Computed values

| Crystal | Space group | Case | Theory | Remark | Result |
|---|---|---|---|---|---|
| Y6PSe3S2 | C2/m | (010) surface, 5.9 Å film | r2SCAN | - | mean nearest-neighbor separation 2.745 Å; geometric slab thickness excluding atomic radii 4.250 Å; closest atom–atom distance 2.648 Å |
| Mo₂W₂V₇ | C2/m, #12 | (001) surface plane, 5.7-Å-thick slab | r2SCAN | - | mean nearest-neighbor separation 2.423 Å; geometric slab thickness excluding atomic radii 4.594 Å; closest atom–atom distance 2.313 Å |
| In₄Rh₅Mn | P4/mmm, #123 | (110) surface plane, 4.5-Å-thick slab | PBEsol | - | mean nearest-neighbor separation 2.664 Å; geometric slab thickness excluding atomic radii 2.683 Å; closest atom–atom distance 2.478 Å |
| MnFeS2 | P-4m2 | sheet, 2 layers | rVV10 | doubtful | mean nearest-neighbor separation 2.278 Å; geometric thickness (center to center of the outermost atoms) 7.751 Å; average interlayer distance d 5.154 Å |